When the (001) surface of W2MoSi6 (C222) (6.6 Å film) is calculated with r²SCAN+rVV10 (remark: doubtful: it includes the strain energy of another functional's geometry), the surface energy is 2.47 J/m2.
We ran PBE on AgPt2Zn (P4/mmm) and found that its density of states within about 0.4 eV of the Fermi level is 0.462 states/eV per atom.
When the Au_{Sn} defect in Se2SnZn (Pm) (1 in 8) is calculated with r²SCAN+rVV10, the calculated widest gap near the Fermi level is 0.527 eV and the calculated gap between filled and empty levels is 0.000 eV.
When the S_{N} defect in CNZr2 (Pmmm) (under +3% of biaxial strain in the (100) plane ({110} on the underlying cubic axes), 1 in 8) is calculated with PBEsol, the substitution energy is 1.04 eV.
We ran PBE on the O_{N} defect (site 3 of 3) in AlAsGa3N3 (P3m1) (1 in 12) and found that its density of states within about 0.4 eV of the Fermi level is 0.144 states/eV per atom.
We ran PBE on MoTaW (Cmmm) and found that its density of states within about 0.4 eV of the Fermi level is 0.506 states/eV per atom.
We ran r²SCAN+D4 on the (110) surface plane of zinc blende CdO (9.1 Å film) (remark: doubtful: it includes the strain energy of another functional's geometry) and found that its surface energy is 0.99 J/m2. Experimentally, CdO (Fm-3m) has a mean surface energy of 0.5 J/m² (rough surface enthalpy from heat of dissolution of powder, heat of solution calorimetry).
We ran MACE-MPA-0 (machine-learned potential) on ordered Sn0.5Ge0.25Si0.25 (R3m) and found that its elastic constant C44 is 20.95 GPa, its Poisson's ratio (Hill average) is 0.332, its Vickers hardness (empirical estimate) is 3.542 GPa, its longitudinal speed of sound in a polycrystal is 4.300 km/s, its transverse speed of sound in a polycrystal is 2.156 km/s and its elastic Debye temperature is 237.6 K.
We ran PBE+D3(BJ) on a sheet of Hf2ZrS6 (C2/m) (2 layers) and found that its ionization potential is 6.34 eV.
When Si substituting for P (site 2 of 3) in Nb4AsP3 (Cm) (under +1% of biaxial strain in the (001) plane ({101} on the underlying tetragonal axes), 1 in 9) is calculated with LDA (remark: doubtful), the density of states within about 0.4 eV of the Fermi level is 0.327 states/eV per atom.
When the (010) surface plane of B2CoNi (Amm2) (4.3 Å film) is calculated with PBE, the work function is 4.77 eV.
We ran PBE+D3(BJ) on ordered In0.5Ga0.5S0.25Se0.75 (R3m) and found that its lattice constant a is 3.852 Å and its lattice constant c is 48.47 Å.
We ran PBE on the Hg_{Ga} defect in Ag2GaLi (Fm-3m) (1 in 8) and found that its density of states within about 0.4 eV of the Fermi level is 0.269 states/eV per atom.
When substitutional vanadium on the Ge site (site 2 of 3) in ordered Ge1.5Si1.5N4 (Cc) (1 in 6) is calculated with PBEsol, the lattice constant a is 8.037 Å, the lattice constant b is 13.81 Å, the lattice constant c is 5.804 Å, the mean distance from the doped site to its 4 nearest neighbours is 1.855 Å and the change in volume per atom is 0.548 %.
We ran r2SCAN on the (110) surface plane of CdCoIrSi (P4mm) (4.0 Å film) (remark: doubtful: it includes the strain energy of another functional's geometry) and found that its surface energy is 1.56 J/m2.
We ran PBE on the neutral Ge_{Ni} defect (next to 8 Ni and 4 Si) in ordered Ni3Ge0.5Si0.5 (P4/mmm) (32-atom cell) and found that its mean outward shift of the defect site's first shell of neighbours is 0.028 Å and its largest shift of a host atom is 0.158 Å.
When the (010) surface of TiAl2 (Cmmm) (12.1 Å film) is calculated with MACE-MPA-0 (machine-learned potential), the surface energy is 1.68 J/m2.
When the (10-10) surface plane of C14 Al2Hf (P6_3/mmc) (13.5 Å film) is calculated with PET-OMat-S (machine-learned potential), the surface energy is 1.61 J/m2.
When a (010) film of PdAuSn8 (about 12 Å thick (on the ordered crystal's own axes)) is calculated with rev-vdW-DF2, the density of states within about 0.2 eV of the Fermi level is 0.462 states/eV per atom.
When the neutral Vac_{Re} defect (site 1 of 3) in B3Re7 (P6_3mc) (40-atom cell, Re-rich) is calculated with PBE, the formation energy is 1.52 eV.
We ran PBE on the (11-20) surface plane of AgIn3Ni (P3m1) (7.0 Å film) and found that its mean distance to the nearest neighbour is 2.719 Å, its distance between the film's outermost nuclei is 5.351 Å and its shortest distance between two atoms is 2.619 Å.
When the neutral Vac_{Ir} defect in Ir2O7Sr3 (Ccce) (48-atom cell) is calculated with PBE (remark: doubtful), the density of states within about 0.4 eV of the Fermi level is 0.616 states/eV per atom.
We ran rVV10 on ordered Hf0.75Zr0.25S2 (P-3m1) and found that its calculated widest gap near the Fermi level is 0.864 eV and its calculated gap between filled and empty levels is 0.864 eV.
We ran BLYP on O5Ta2 (Cmmm) (remark: doubtful: it includes the strain energy of another functional's geometry) and found that its formation energy is -3.06 eV/atom. Experiment gives O5Ta2 (phase not stated) a formation enthalpy of -486 kcal/mol (298 K).
When CdNa2Se4Sn (C2/m) is calculated with PBEsol, the shortest distance between two atoms is 2.675 Å.
We ran PBE on the (110) surface plane of CsCl-type MnV (12.1 Å film) (remark: doubtful) and found that its work function is 4.74 eV.
We ran PBE+D3(BJ) on a sheet of ZrTe2 (P-3m1) (4 layers) and found that its density of states within about 0.2 eV of the Fermi level is 0.336 states/eV per atom.
When the neutral Vac_{Ti} defect in CN3Nb2Ti2 (Cmmm) (32-atom cell, from the pure elements) is calculated with PBEsol, the formation energy is 3.65 eV.
When Sb2Se2SnTe2 (R3m) is calculated with HSE06, the calculated smallest direct gap is 0.236 eV.
We ran PBE on the (100) surface plane of ClCsO3 (Pmn2_1) (6.6 Å film) and found that its ionization potential is 6.34 eV.
We ran PBE+D3(BJ) on a 2D sheet of ordered Zr0.5Ti0.5Br (P3m1) (2 layers) and found that its calculated band gap is 0.00 eV.
When Li4ZnCdCl8 (F-43m) is calculated with PBE+D3, the calculated band gap is 3.96 eV.